{"compound": "post-perovskite MgGeO3", "space_group": "Cmcm", "system": "interstitial Fe", "method": "r2SCAN, against HSE06's band edges", "donor level below the CBM [eV]": 0.79, "distance of the deepest charge transition level from the closer band edge [eV]": 2.09}
{"compound": "rock-salt MgS", "space_group": "Fm-3m", "system": "Cu on Mg's site", "method": "r2SCAN, against HSE06's band edges", "donor level below the CBM [eV]": 3.09, "acceptor transition level relative to the valence band maximum [eV]": 1.56, "peak emission energy E_em of the defect [eV]": 1.58, "classical energy barrier to non-radiative capture at the defect [eV]": 0.93}
{"compound": "alpha-Y2Si2O7", "system": "Cu_i defect", "method": "r2SCAN, against HSE06's band edges", "donor level below the CBM [eV]": 1.69, "distance of the deepest charge transition level from the closer band edge [eV]": 2.49, "acceptor transition level relative to the valence band maximum [eV]": 4.85}
{"compound": "Cu2SiTe3", "space_group": "Cc, No. 9", "system": "Zn_i defect", "method": "r2SCAN+rVV10, against HSE06's band edges", "donor level below the CBM [eV]": 0.47, "distance of the deepest charge transition level from the closer band edge [eV]": 0.40}
{"compound": "Sb8Se9S3", "space_group": "P-1", "system": "Pd on Sb's site", "method": "r2SCAN+rVV10, against HSE06's band edges", "donor level below the CBM [eV]": 1.20, "acceptor transition level relative to the valence band maximum [eV]": 0.28, "distance of the deepest charge transition level from the closer band edge [eV]": 0.31}
{"compound": "zinc-blende ZnSe", "space_group": "F-43m", "system": "interstitial C", "method": "r2SCAN, against HSE06's band edges", "donor level below the CBM [eV]": 1.34, "acceptor transition level relative to the valence band maximum [eV]": 2.01, "distance of the deepest charge transition level from the closer band edge [eV]": 1.07}
{"compound": "olivine-type Mg2GeS4", "system": "Tl_Mg defect", "method": "r2SCAN, against HSE06's band edges", "donor level below the CBM [eV]": 1.66, "acceptor transition level relative to the valence band maximum [eV]": 2.24, "distance of the deepest charge transition level from the closer band edge [eV]": 1.66}
{"compound": "BaSr3Ti4O12", "space_group": "I4mm", "system": "Ga on Ti's site", "method": "r2SCAN, against HSE06's band edges", "donor level below the CBM [eV]": 3.04, "acceptor transition level relative to the valence band maximum [eV]": 0.31, "distance of the deepest charge transition level from the closer band edge [eV]": 0.31, "peak emission energy E_em of the defect [eV]": 2.23, "classical energy barrier to non-radiative capture at the defect [eV]": 1.45}
{"compound": "beta-As2Te3", "system": "Ag_i defect", "method": "a hydrogen-like model (on r2SCAN+rVV10's band mass)", "remark": "a hydrogen-like estimate", "donor level below the CBM [eV]": 0.00, "distance of the deepest charge transition level from the closer band edge [eV]": 0.00}
{"compound": "In2Cu2SeS3", "space_group": "C2, No. 5", "system": "Cl_i defect", "method": "r2SCAN, against HSE06's band edges", "donor level below the CBM [eV]": 0.93, "acceptor transition level relative to the valence band maximum [eV]": 0.98, "distance of the deepest charge transition level from the closer band edge [eV]": 0.16}
{"compound": "brookite TiO2", "space_group": "Pbca, No. 61", "system": "Co_Ti defect", "method": "r2SCAN, against HSE06's band edges", "donor level below the CBM [eV]": 2.93, "acceptor transition level relative to the valence band maximum [eV]": 1.46, "distance of the deepest charge transition level from the closer band edge [eV]": 1.46}
{"compound": "In4CdAs4Se", "space_group": "R3m, No. 160", "system": "Al_i defect", "method": "a hydrogen-like model (on r2SCAN+rVV10's band mass)", "remark": "a hydrogen-like estimate", "donor level below the CBM [eV]": 0.00}
{"compound": "La3SnO6 (lanthanum tin oxide)", "space_group": "R-3, No. 148", "system": "Cd_i defect", "method": "r2SCAN, against HSE06's band edges", "donor level below the CBM [eV]": 1.93}
{"compound": "TlSe-type InTlTe2", "system": "V_Te defect", "method": "r2SCAN+rVV10, against HSE06's band edges", "donor level below the CBM [eV]": 0.75, "acceptor transition level relative to the valence band maximum [eV]": 0.72, "distance of the deepest charge transition level from the closer band edge [eV]": 0.22}
{"compound": "defect spinel Ti3Zn2O8", "system": "Sc_Ti defect", "method": "r2SCAN, against HSE06's band edges", "donor level below the CBM [eV]": 3.71, "acceptor transition level relative to the valence band maximum [eV]": 0.88, "distance of the deepest charge transition level from the closer band edge [eV]": 0.88, "peak emission energy E_em of the defect [eV]": 2.38, "classical energy barrier to non-radiative capture at the defect [eV]": 1.22}
{"compound": "ordered Hf0.5Zr0.5O2", "space_group": "P-4m2, No. 115", "system": "Co_i defect", "method": "r2SCAN, against HSE06's band edges", "donor level below the CBM [eV]": 1.08, "acceptor transition level relative to the valence band maximum [eV]": 5.28, "distance of the deepest charge transition level from the closer band edge [eV]": 2.81}
{"compound": "cinnabar-type HgSe", "system": "P_Se defect", "method": "r2SCAN+rVV10, against HSE06's band edges", "donor level below the CBM [eV]": 1.02, "acceptor transition level relative to the valence band maximum [eV]": 0.40, "distance of the deepest charge transition level from the closer band edge [eV]": 0.40}
{"compound": "C2N2Se", "space_group": "Cmce, No. 64", "system": "P_Se defect", "method": "r2SCAN+rVV10, against HSE06's band edges", "donor level below the CBM [eV]": 4.75, "acceptor transition level relative to the valence band maximum [eV]": 2.54, "distance of the deepest charge transition level from the closer band edge [eV]": 2.29, "peak emission energy E_em of the defect [eV]": 2.23, "classical energy barrier to non-radiative capture at the defect [eV]": 3.97}
{"compound": "GaAl3P4", "space_group": "P-43m", "system": "Cr on Al's site", "method": "r2SCAN, against HSE06's band edges", "donor level below the CBM [eV]": 1.53, "acceptor transition level relative to the valence band maximum [eV]": 1.57, "distance of the deepest charge transition level from the closer band edge [eV]": 0.79}
{"compound": "TaBa3As3O", "space_group": "Pnma, No. 62", "system": "Fe_Ta defect", "method": "r2SCAN+rVV10, against HSE06's band edges", "donor level below the CBM [eV]": 1.58, "acceptor transition level relative to the valence band maximum [eV]": 0.59, "distance of the deepest charge transition level from the closer band edge [eV]": 0.67}
{"compound": "3R-MoSe2", "space_group": "R3m", "system": "interstitial Cl", "method": "r2SCAN+rVV10, against HSE06's band edges", "donor level below the CBM [eV]": 0.90, "acceptor transition level relative to the valence band maximum [eV]": 0.51, "distance of the deepest charge transition level from the closer band edge [eV]": 0.51}
{"compound": "La4Ti3O12 (lanthanum titanium oxide)", "space_group": "R-3, No. 148", "system": "C_i defect", "method": "r2SCAN, against HSE06's band edges", "donor level below the CBM [eV]": 1.03, "distance of the deepest charge transition level from the closer band edge [eV]": 1.52}
{"compound": "tausonite (TiSrO3)", "system": "F_O defect", "method": "a hydrogen-like model (on r2SCAN's band mass)", "remark": "a hydrogen-like estimate", "donor level below the CBM [eV]": 0.00, "distance of the deepest charge transition level from the closer band edge [eV]": 0.00}
{"compound": "CdCu2GeTe4", "space_group": "I-42m, No. 121", "system": "Ga_i defect", "method": "a hydrogen-like model (on r2SCAN+rVV10's band mass)", "remark": "a hydrogen-like estimate", "donor level below the CBM [eV]": 0.02, "distance of the deepest charge transition level from the closer band edge [eV]": 0.02}
{"compound": "wolframite-type MoMgO4", "space_group": "P2/c, No. 13", "system": "Ni_i defect", "method": "r2SCAN, against HSE06's band edges", "donor level below the CBM [eV]": 0.31, "acceptor transition level relative to the valence band maximum [eV]": 3.75, "distance of the deepest charge transition level from the closer band edge [eV]": 1.33}
{"compound": "c-BP", "system": "Pt_B defect", "method": "r2SCAN, against HSE06's band edges", "donor level below the CBM [eV]": 0.98, "acceptor transition level relative to the valence band maximum [eV]": 1.63, "distance of the deepest charge transition level from the closer band edge [eV]": 0.98}
{"compound": "Mg2CdSe3 (magnesium cadmium selenide)", "space_group": "Cc, No. 9", "system": "Ga_i defect", "method": "a hydrogen-like model (on r2SCAN+rVV10's band mass)", "remark": "a hydrogen-like estimate", "donor level below the CBM [eV]": 0.05}
{"compound": "Cu2InAlTe4 (copper indium aluminum telluride)", "space_group": "I-4, No. 82", "system": "Nb_Cu defect", "method": "r2SCAN+rVV10, against HSE06's band edges", "donor level below the CBM [eV]": 0.51, "acceptor transition level relative to the valence band maximum [eV]": 1.03, "distance of the deepest charge transition level from the closer band edge [eV]": 0.60, "peak emission energy E_em of the defect [eV]": 0.00, "classical energy barrier to non-radiative capture at the defect [eV]": 0.01}
{"compound": "Sc11Nb3O24", "space_group": "P1", "system": "Li on Sc's site", "method": "r2SCAN, against HSE06's band edges", "donor level below the CBM [eV]": 3.58, "acceptor transition level relative to the valence band maximum [eV]": 1.34, "distance of the deepest charge transition level from the closer band edge [eV]": 1.34}
{"compound": "trigonal Mo2HfO8", "space_group": "P-31c, No. 163", "system": "As_Mo defect", "method": "r2SCAN+rVV10, against HSE06's band edges", "donor level below the CBM [eV]": 3.16, "acceptor transition level relative to the valence band maximum [eV]": 1.52, "distance of the deepest charge transition level from the closer band edge [eV]": 1.52}
{"compound": "orthorhombic perovskite TiCaO3", "system": "Pd_i defect", "method": "r2SCAN, against HSE06's band edges", "donor level below the CBM [eV]": 0.84, "distance of the deepest charge transition level from the closer band edge [eV]": 1.25}
{"compound": "ZnBeSi2P4", "space_group": "I-4, No. 82", "system": "Mn_i defect", "method": "r2SCAN, against HSE06's band edges", "donor level below the CBM [eV]": 0.65, "distance of the deepest charge transition level from the closer band edge [eV]": 0.91}